Calculated properties

At the transition-state theory on ωB97M-V//r²SCAN+rVV10 level, the reaction O-H* + ZrCl4 → O-ZrCl3* + HCl at a full inhibitor layer of butanethiol (bound by BuSH + OH* → C4H9S* + H2O; 3.3 per nm²), less one molecule per cell, on a-HfO2 slab with 6.7 surface OH per nm² (1.19 nm² cell, gas at 10 Pa) (remark: not checked against measurements; an unconfirmed saddle; one patch of a glass that a learned potential made; with estimated vibrations) shows an Arrhenius Ea of the reaction from the adsorbed state at 250 °C of 1.07 eV, a log10(k/s⁻¹) from the adsorbed state at 250 °C of 2.8, a log10 of the back-reaction rate constant in s⁻¹ at 250 °C of 11.8 and a log10 of the probability of reaction per gas-surface collision at 250 °C of 0.0.
At the transition-state theory on rev-vdW-DF2//r²SCAN+rVV10 level, the reaction [C6H6N]* + HfCp2Me2 → Me* + [C6H6N]Hf(C5H5)2Me* (HfCp2Me2 = bis(cyclopentadienyl)dimethylhafnium) at a full inhibitor layer of aniline (bound by aniline → C6H6N* + ½ H2; 2.7 per nm²) on clean tungsten (110) surface (1.48 nm² cell, gas at 10 Pa) (remark: not checked against measurements; from a constrained structure, not a true saddle; with estimated vibrations) shows a log10 of the back-reaction rate constant in s⁻¹ at 250 °C of 9.6.
According to rev-vdW-DF2//r²SCAN+rVV10, the reaction Co(CO)3(NO) → Co(CO)2(NO)* + CO on a-SiO2 slab with 4.1 surface OH per nm² (1.45 nm² cell) (remark: not checked against measurements; one patch of a glass that a learned potential made; the slab has a lower form) has an energy of the adsorbed products relative to the separated reactants of 0.82 eV, an overall energy change of reaction from isolated reactants to isolated products of 0.90 eV and a desorption energy of the gaseous by-product of 0.09 eV.
At the optB88-vdW//r²SCAN+rVV10 level, methoxo(methyl)bis(methylcyclopentadienyl)hafnium adsorbed on Ru(0001), with a quarter layer of O in hcp hollows (2×2) (1.01 nm² cell) (remark: not checked against measurements; crowded by its periodic images) shows a molecular adsorption energy (negative if bound) of -1.52 eV.
At the transition-state theory on rev-vdW-DF2//r²SCAN+rVV10 level, the reaction Ru(tmm)(CO)3 → Ru(tmm)(CO)2* + CO* (Ru(tmm)(CO)3 = tricarbonyl(trimethylenemethane)ruthenium) at a full inhibitor layer of imidazole (bound by imidazole → C3H3N2* + ½ H2; 6.1 per nm²) on clean copper (111) surface (1.48 nm² cell, gas at 10 Pa) (remark: not checked against measurements; a higher saddle may lie on the way; a surface atom is drawn up, over an unknown barrier; from a constrained structure, not a true saddle; with estimated vibrations) shows an Arrhenius Ea of the reaction from the adsorbed state at 250 °C of 2.57 eV, a log10(k/s⁻¹) from the adsorbed state at 250 °C of -12.2 and a base-10 logarithm of the per-site forward rate in s⁻¹ at 250 °C, assuming no reverse reaction of -22.9.
At the transition-state theory on rev-vdW-DF2//r²SCAN+rVV10 level, the reaction [C2H5O]* + Mo(CO)6 → [C2H5O]Mo(CO)5* + CO at a full inhibitor layer of ethanol (bound by EtOH → C2H5O* + ½ H2; 6.7 per nm²) on clean TiN(100) (1.78 nm² cell, gas at 10 Pa) (remark: not checked against measurements; from a constrained structure, not a true saddle; its electronic state is in doubt; the final products' energy is unknown; with estimated vibrations) shows a log10(net TOF / s⁻¹) at 150 °C, without competing reactions of -52.3, a log10(net TOF / s⁻¹) at 250 °C, without competing reactions of -42.7 and a log10(net TOF / s⁻¹) at 350 °C, without competing reactions of -36.1.